DFT (r2SCAN) predicts that an O atom (bonded to 1 In and 2 Ga; 3.41 Å from the defect) at an O vacancy holding one H (charge +1; as H on metal; the missing O was bonded to 1 In and 2 Zn; nearest metals Zn at 2.0 Å, In at 2.1 Å, Zn at 2.3 Å, Ga at 2.8 Å and Ga at 3.0 Å) in amorphous form of InGaZnO₄ (remark: not checked against measurements; a learned potential made the glass; without the cell's charged background, about 0.2 eV higher per unit of positive charge; with the core hole its sign may differ) has an initial-state O 1s binding-energy shift (relative to its element's mean in the defect-free film) of 0.23 eV and an initial-state O 1s binding-energy shift (relative to the same atom without the defect) of 0.06 eV.

DFT (r2SCAN) predicts that an O atom (bonded to 1 In and 2 Ga; 3.73 Å from the defect) at an O vacancy holding one H (charge -1; as H on metal; the missing O was bonded to 2 In and 2 Ga; nearest metals In at 1.5 Å, Zn at 1.7 Å, In at 2.3 Å, Ga at 2.8 Å and Ga at 3.7 Å) in amorphous multicomponent oxide with In, Ga and Zn cations in a mole ratio of 4:2:3 (remark: not checked against measurements; a learned potential made the glass; metals trap two of the electrons, and in HSE06 such forms are almost never as stable as charge +1; without the cell's charged background, about 0.2 eV higher per unit of positive charge; with the core hole its sign may differ) has an initial-state O 1s binding-energy shift (relative to its element's mean in the defect-free film) of -0.54 eV and an initial-state O 1s binding-energy shift (relative to the same atom without the defect) of -0.14 eV.

DFT (r2SCAN) predicts that an O atom (neighbours Zn at 1.90 Å (which has 3 O), Zn at 1.92 Å (4 O), Zn at 2.01 Å (4 O), Zn at 2.04 Å (4 O); 2.4 Å from the defect) at an O vacancy (charge +2; the missing O was bonded to 4 Zn; nearest metals Zn at 1.9 Å, Zn at 2.3 Å, Zn at 2.3 Å, Zn at 2.6 Å and Zn at 3.1 Å) in amorphous In-Zn-O with In:Zn = 1:5 (remark: not checked against measurements; a learned potential made the glass; without the cell's charged background, about 0.2 eV higher per unit of positive charge; with the core hole its sign may differ) has an initial-state O 1s binding-energy shift (relative to its element's mean in the defect-free film) of -0.04 eV and an initial-state O 1s binding-energy shift (relative to the same atom without the defect) of 0.85 eV.

DFT (r2SCAN) predicts that an O atom (bonded to 2 Ga and 1 Zn; 3.95 Å from the defect) at an O vacancy holding one H (charge -1; as H on metal; the missing O was bonded to 3 Ga; nearest metals Ga at 1.4 Å, In at 2.1 Å, Zn at 2.4 Å, Ga at 3.3 Å and Ga at 3.4 Å) in amorphous In-Ga-Zn oxide (In:Ga:Zn = 1:3:2) (remark: not checked against measurements; a learned potential made the glass; metals trap two of the electrons, and in HSE06 such forms are almost never as stable as charge +1; without the cell's charged background, about 0.2 eV higher per unit of positive charge; with the core hole its sign may differ) has an initial-state O 1s binding-energy shift (relative to its element's mean in the defect-free film) of -0.34 eV and an initial-state O 1s binding-energy shift (relative to the same atom without the defect) of -0.61 eV.

DFT (r2SCAN) predicts that an O atom (bonded to 2 In and 1 Zn; 2.81 Å from the defect) at interstitial H (charge +1; as a hydroxyl; nearest metals Zn at 2.4 Å, In at 2.7 Å, In at 2.9 Å, In at 2.9 Å and In at 2.9 Å) in amorphous multicomponent oxide with In, Ga and Zn cations in a mole ratio of 5:1:3 (remark: not checked against measurements; a learned potential made the glass; includes a lasting rearrangement of the glass; without the cell's charged background, about 0.2 eV higher per unit of positive charge; with the core hole its sign may differ) has an initial-state O 1s binding-energy shift (relative to its element's mean in the defect-free film) of -0.37 eV and an initial-state O 1s binding-energy shift (relative to the same atom without the defect) of -0.15 eV.

DFT (r2SCAN) predicts that an O atom (bonded to 4 Zn; 2.98 Å from the defect) at an O vacancy holding one H (charge +1; as H on metal; the missing O was bonded to 1 In, 2 Ga and 1 Zn; nearest metals Ga at 1.8 Å, Zn at 1.9 Å, In at 2.6 Å, Ga at 2.9 Å and Ga at 3.3 Å) in amorphous In-Ga-Zn oxide (In:Ga:Zn = 1:3:6) (remark: not checked against measurements; a learned potential made the glass; includes a lasting rearrangement of the glass; without the cell's charged background, about 0.2 eV higher per unit of positive charge; with the core hole its sign may differ) has an initial-state O 1s binding-energy shift (relative to its element's mean in the defect-free film) of 0.11 eV and an initial-state O 1s binding-energy shift (relative to the same atom without the defect) of 0.14 eV.

DFT (r2SCAN) gives an O atom (bonded to 2 In and 2 Zn; 3.48 Å from the defect) at an O vacancy (charge +2; the missing O was bonded to 3 In and 1 Zn; nearest metals Zn at 2.1 Å, In at 2.2 Å, In at 2.5 Å, In at 2.7 Å and Zn at 3.4 Å) in amorphous In-Zn-O with In:Zn = 1:1 (remark: not checked against measurements; a learned potential made the glass; without the cell's charged background, about 0.2 eV higher per unit of positive charge; with the core hole its sign may differ) an initial-state O 1s binding-energy shift (relative to its element's mean in the defect-free film) of 0.21 eV and an initial-state O 1s binding-energy shift (relative to the same atom without the defect) of 0.05 eV.

DFT (r2SCAN) predicts that an O atom (bonded to 3 Ga; 2.81 Å from the defect) at interstitial H (charge -1; as H on metal; nearest metals Ga at 1.6 Å, Ga at 2.4 Å, Ga at 2.6 Å, Ga at 2.9 Å and Ga at 2.9 Å) in amorphous form of Ga₂O₃ (remark: not checked against measurements; a learned potential made the glass; the structure isn't a minimum in HSE06; usually not the lowest form at this charge; without the cell's charged background, about 0.2 eV higher per unit of positive charge; with the core hole its sign may differ) has an initial-state O 1s binding-energy shift (relative to its element's mean in the defect-free film) of 0.17 eV and an initial-state O 1s binding-energy shift (relative to the same atom without the defect) of 0.07 eV.

DFT (r2SCAN) predicts that an O atom (bonded to 4 In; 3.11 Å from the defect) at an O vacancy (charge 0; the missing O was bonded to 3 In and 1 Zn; nearest metals In at 1.8 Å, Zn at 2.4 Å, In at 2.6 Å, In at 2.7 Å and In at 3.0 Å) in amorphous In-Zn-O with In:Zn = 5:1 (remark: not checked against measurements; a learned potential made the glass; it may ionize in a larger cell; with the core hole its sign may differ) has an initial-state O 1s binding-energy shift (relative to its element's mean in the defect-free film) of 0.88 eV and an initial-state O 1s binding-energy shift (relative to the same atom without the defect) of 0.19 eV.